Fe5SiGe2 (I4/mmm, #139) | DFT-PBEsol | ρ 8.582 g/cc | average nearest-neighbour interatomic distance 2.423 angstrom | a 5.587 angstrom | lattice parameter c 5.612 angstrom | mean separation ⟨d⟩ between silicon and its 8 closest neighbors 2.423 angstrom | mean separation ⟨d⟩ between germanium and its 8 closest neighbors 2.423 angstrom